Simulation summary

WNi3P4 (P6_3/mmc) was studied in r2SCAN+rVV10, where its ρ_calc equals 7.86 g/cc, its decomposition energy (negative if stable) equals 41 meV atom⁻¹, its atomisation energy per atom equals 5.13 eV/atom and its DOS at the Fermi level equals 0.26 per eV per atom.

Ti4Fe3Ir2Sb3 (R3m) was studied in r²SCAN, where its ρ_calc equals 9.21 g/cc, its atomisation energy per atom equals 5.04 eV/atom and its DOS at the Fermi level equals 0.389 per eV per atom.

Within r2SCAN+U+rVV10, CsMnBr3 (P63/mmc) is found to have a ρ_calc of 4.42 g/cc and a decomposition energy (negative if stable) of -32 meV atom⁻¹. Experimentally, it has a density of 4.3 g/cm³ (CsNiCl3 type, 298 K, pycnometry).

Ag5(HF2)2F8 (C2/m) was studied in r²SCAN, where its ρ_calc equals 5.23 g/cc, its decomposition energy (negative if stable) equals 15 meV atom⁻¹ and its atomisation energy per atom equals 2.94 eV/atom.

TaMoCrC (P4/nmm) was studied in r²SCAN, where its ρ_calc equals 10.86 g/cc, its decomposition energy (negative if stable) equals 14 meV atom⁻¹, its atomisation energy per atom equals 6.51 eV/atom and its DOS at the Fermi level equals 0.23 per eV per atom.

BiSb (Pnma) was studied in r²SCAN, where its ρ_calc equals 7.83 g/cc, its decomposition energy (negative if stable) equals 43 meV atom⁻¹, its atomisation energy per atom equals 2.39 eV/atom and its DOS at the Fermi level equals 0.07 per eV per atom. Experimentally, BiSb (R-3m) has a density of 8.392 g/cm³ (284.15 K, specific gravity of Bi-Sb alloy).

CuPtS2 (C2/m) was studied in r2SCAN+rVV10, where its ρ_calc equals 7.72 g/cc, its decomposition energy (negative if stable) equals 154 meV atom⁻¹, its atomisation energy per atom equals 4.35 eV/atom and its DOS at the Fermi level equals 0.06 per eV per atom.

Within r2SCAN+rVV10, In2SnO5 (C2/c) is found to have a ρ_calc of 6.97 g/cc, a decomposition energy (negative if stable) of 41 meV atom⁻¹ and an atomisation energy per atom of 4.76 eV/atom.

Within r²SCAN, CuZn3O3 (Cm) is found to have a ρ_calc of 6.19 g/cc, a decomposition energy (negative if stable) of 56 meV atom⁻¹, an atomisation energy per atom of 3.75 eV/atom and a DOS at the Fermi level of 0.06 per eV per atom.

Within r²SCAN, BaGa3SbO5 (Imma) is found to have a ρ_calc of 5.18 g/cc, a decomposition energy (negative if stable) of 281 meV atom⁻¹, an atomisation energy per atom of 4.54 eV/atom and a DOS at the Fermi level of 0.12 per eV per atom.

HfMn3Co3Ru (R-3m) was studied in r²SCAN, where its ρ_calc equals 9.80 g/cc, its decomposition energy (negative if stable) equals 158 meV atom⁻¹, its atomisation energy per atom equals 4.77 eV/atom and its DOS at the Fermi level equals 0.65 per eV per atom.

CaZnUO5 (P-1) was studied in r2SCAN+rVV10, where its ρ_calc equals 6.23 g/cc, its decomposition energy (negative if stable) equals 101 meV atom⁻¹ and its atomisation energy per atom equals 5.98 eV/atom.

Within r²SCAN, MgHf3 (P4/nmm) (spin-paired calculation) is found to have a ρ_calc of 10.45 g/cc, an atomisation energy per atom of 5.15 eV/atom and a DOS at the Fermi level of 0.917 per eV per atom.

TcCCl7 (Cc) was studied in r2SCAN+rVV10, where its ρ_calc equals 2.75 g/cc, its decomposition energy (negative if stable) equals 42 meV atom⁻¹ and its atomisation energy per atom equals 3.29 eV/atom.

VS (P6_3/mmc) was studied in r²SCAN, where its ρ_calc equals 4.40 g/cc, its decomposition energy (negative if stable) equals -95 meV atom⁻¹ and its atomisation energy per atom equals 5.13 eV/atom. Measurements on VS (P63/mmc) find a density of 4.89 g/cm³ (hexagonal, theoretical density).

Within r²SCAN, Ta3Ni4Sn4 (I-42m) is found to have a ρ_calc of 10.00 g/cc, a decomposition energy (negative if stable) of 59 meV atom⁻¹, an atomisation energy per atom of 5.23 eV/atom and a DOS at the Fermi level of 0.59 per eV per atom.

Zr5GaBi (P2_1/m) was studied in r²SCAN, where its ρ_calc equals 7.72 g/cc, its decomposition energy (negative if stable) equals 59 meV atom⁻¹, its atomisation energy per atom equals 5.19 eV/atom and its DOS at the Fermi level equals 0.68 per eV per atom.

Within r2SCAN+rVV10, Mn2Sc2S5 (P-4m2) is found to have a ρ_calc of 3.18 g/cc, a decomposition energy (negative if stable) of 22 meV atom⁻¹ and an atomisation energy per atom of 5.12 eV/atom.

BiGaO3 (Pbcm) was studied in r2SCAN+U+rVV10, where its ρ_calc equals 7.62 g/cc.

MgSnSb2 (P-4m2) was studied in r2SCAN+rVV10, where its ρ_calc equals 4.69 g/cc, its decomposition energy (negative if stable) equals 42 meV atom⁻¹ and its atomisation energy per atom equals 2.87 eV/atom.

Re4Mn (R-3m) was studied in r²SCAN, where its ρ_calc equals 18.20 g/cc, its decomposition energy (negative if stable) equals 43 meV atom⁻¹, its atomisation energy per atom equals 6.65 eV/atom and its DOS at the Fermi level equals 0.59 per eV per atom.

CaSn(CO3)2 (P2_1) was studied in r2SCAN+rVV10, where its ρ_calc equals 3.58 g/cc, its decomposition energy (negative if stable) equals 94 meV atom⁻¹ and its atomisation energy per atom equals 5.76 eV/atom.

Within r2SCAN+rVV10, Sc2Ag3Sb3 (Imm2) is found to have a ρ_calc of 7.07 g/cc, a decomposition energy (negative if stable) of 108 meV atom⁻¹, an atomisation energy per atom of 3.75 eV/atom and a DOS at the Fermi level of 0.08 per eV per atom.

Within r2SCAN+D4, Cd2SeI2 (I-4m2) is found to have a ρ_calc of 5.08 g/cc and a decomposition energy (negative if stable) of 12 meV atom⁻¹.

Within r²SCAN, ZrCo2Ag (P-1) is found to have a ρ_calc of 8.84 g/cc, a decomposition energy (negative if stable) of 65 meV atom⁻¹, an atomisation energy per atom of 4.62 eV/atom and a DOS at the Fermi level of 0.55 per eV per atom.

SiTeSe (P42/nmc) was studied in r2SCAN+rVV10, where its ρ_calc equals 4.44 g/cc, its decomposition energy (negative if stable) equals 42 meV atom⁻¹ and its atomisation energy per atom equals 3.59 eV/atom.

Ni3MoO6 (R3) was studied in r²SCAN, where its ρ_calc equals 6.08 g/cc, its decomposition energy (negative if stable) equals 52 meV atom⁻¹ and its atomisation energy per atom equals 5.18 eV/atom.

Within r2SCAN+rVV10, MgNiGe3As4 (P2_1) is found to have a ρ_calc of 5.30 g/cc, a decomposition energy (negative if stable) of 101 meV atom⁻¹, an atomisation energy per atom of 3.62 eV/atom and a DOS at the Fermi level of 0.18 per eV per atom.

Ba2SmMgN3 (P2_1/m) was studied in r²SCAN, where its ρ_calc equals 5.31 g/cc, its decomposition energy (negative if stable) equals 58 meV atom⁻¹ and its DOS at the Fermi level equals 0.03 per eV per atom.

NiAl3Ge3 (R-3m) was studied in r²SCAN, where its ρ_calc equals 4.45 g/cc, its decomposition energy (negative if stable) equals 73 meV atom⁻¹, its atomisation energy per atom equals 4.03 eV/atom and its DOS at the Fermi level equals 0.39 per eV per atom.

Within r²SCAN, Cu4GeO4 (P4_2/n) is found to have a ρ_calc of 5.99 g/cc, a decomposition energy (negative if stable) of 90 meV atom⁻¹ and an atomisation energy per atom of 4.28 eV/atom.

Within r2SCAN+U, Mn3ClF5 (Cmmm) is found to have a ρ_calc of 3.79 g/cc and a decomposition energy (negative if stable) of 37 meV atom⁻¹.